| compound | symmetry | functional | result |
|---|---|---|---|
| magnetoplumbite-type CaAl₁₂O₁₉ | - | HSE06 | calculated direct band gap 6.39 eV |
| Cd₂ZnO₃ | Imm2 | HSE06 | calculated direct band gap 1.27 eV; calculated band gap including spin-orbit coupling 1.27 eV; ρ 6.37 g/cm³; signed distance to the hull of all other phases (positive above) 40 meV per atom |